{"formula": "ErPd2Si", "sg": "Pnma", "xc": "r²SCAN", "average interband contribution to Im(ε) in the 800–2500 nm range": 31}
{"formula": "Li2BaBr4", "sg": "I-42d", "xc": "r²SCAN + spin-orbit coupling", "spin-orbit split-off energy [eV]": 0.37, "spin-splitting energy ΔE (VB) [meV]": 0.00, "conduction-band spin splitting Δ_c [meV]": 0.00}
{"formula": "CaAc2H8", "sg": "#71", "xc": "r²SCAN", "electron band mass [mₑ]": 0.70}
{"formula": "Cs3Y2Br9", "sg": "#167", "xc": "r²SCAN+rVV10 shifted to the HSE06 gap", "static refractive index n(0)": 1.80, "high-frequency dielectric constant ε_∞": 3.25, "index of refraction n for 589 nm light": 1.84, "long-wavelength Δn": 0.020, "optical anisotropy Δn (589 nm)": 0.023, "V_d": 31}
{"formula": "RbLa2Cl6", "sg": "#15", "xc": "HSE", "maximum absolute site-projected moment within La spheres [μB]": 0.17}
{"formula": "Na3Bi2CrSe6", "sg": "#12", "xc": "r²SCAN+rVV10 shifted to the HSE06 gap", "computed absorption edge offset above E_g [eV]": 0.24, "direct absorption edge (α = 10 μm⁻¹) [eV]": 2.67, "direct absorption coefficient at 589 nm [per μm]": 2.4, "maximum theoretical PV efficiency for a 0.5-micrometer-thick absorber (direct absorption only) [%]": 23.5}
{"formula": "La3Se2S", "sg": "#71", "xc": "r²SCAN+rVV10", "DOS at the Fermi level [per eV per atom]": 0.58}
{"formula": "Ni5CuSb2", "sg": "I4/mmm", "case": "121Sb Mössbauer spectrum", "xc": "r²SCAN", "isomeric shift of Sb referred to InSb [mm/s]": 2.91, "e²qQ for Sb [mm/s]": -1.23, "antimony electric field gradient (V_zz) [×10²¹ V/m²]": 2.82, "EFG asymmetry parameter η at the Sb site": 0.83}
{"formula": "Mg(VO)2(PO4)2", "sg": "#5", "xc": "r²SCAN+U", "mean atoms-in-molecules (AIM) charge on Mg [e]": 1.78, "mean atoms-in-molecules (AIM) charge on V [e]": 2.18, "mean atoms-in-molecules (AIM) charge on P [e]": 3.89, "mean atoms-in-molecules (AIM) charge on O [e]": -1.39}
{"formula": "C15H13N5O2", "sg": "#7", "xc": "r²SCAN+rVV10", "E_hull [meV/atom]": 262, "E_coh [eV atom⁻¹]": 5.09, "ρ [g/cm3]": 1.43}
{"formula": "PuZrB4", "sg": "#191", "xc": "r²SCAN", "smallest boron–boron separation d_min [Å]": 1.83, "Zr–B nearest-neighbor distance [Å]": 2.54, "Pu–B nearest-neighbor distance [Å]": 2.75}
{"formula": "Tl2UTe2O8", "sg": "#2", "xc": "r²SCAN", "formation energy per atom [eV atom⁻¹]": -1.75}